Computed values

double perovskite Ba2ScNbO6 [Fm-3m] | PBEsol (remark: doubtful: two programs disagree under PBEsol) | static dielectric constant κ 53.0; vs experiment: Ba2ScNbO6 (phase not stated): static permittivity 35.7 (ceramic, microwave)
F4 H2 K1 Rb1 [I422] | r²SCAN+D3(BJ)-ATM | static dielectric constant κ 6.5
MgPbF6 [R-3] | PBEsol | static dielectric constant κ 6.0
MgCu2SiS2TeSe [P1] | r2SCAN | static dielectric constant κ 9.4
As2 Ca2 Sr1 [P-3m1], +2.4% biaxial strain in the (0001) plane, other dimensions held | r2SCAN | static dielectric constant κ 14.3
Ba1 K1 Sb1 [F-43m] | r²SCAN+D4 | static dielectric constant κ 8.9
SiO2 [I-42d], +2% uniaxial strain along [110] | PBEsol | static dielectric constant κ 3.9; vs experiment: unstrained SiO2 (amorphous, fused quartz): static permittivity 3.78 (at 1 kHz)
InAu2AsSe4 [P1] | PBEsol (remark: doubtful) | static dielectric constant κ 16.8
zircon-type LuVO4 [I41/amd], +2.4% uniaxial strain along [001], other dimensions held | r2SCAN | static dielectric constant κ 13.4
Al1 Nb1 O6 Sr2 [Fm-3m], +1.6% uniaxial strain along [110], other dimensions held | PBEsol | static dielectric constant κ 31.0; vs experiment: unstrained Al1 Nb1 O6 Sr2 (Fm-3m): static permittivity 19 (ceramic, at 8.3 GHz, sintered in oxygen)
InGa2Al2P5 [I-4m2] | PBEsol (remark: doubtful) | static dielectric constant κ 12.2
Al1 Ga6 N8 Sc1 [P-42m] | PBEsol | static dielectric constant κ 10.7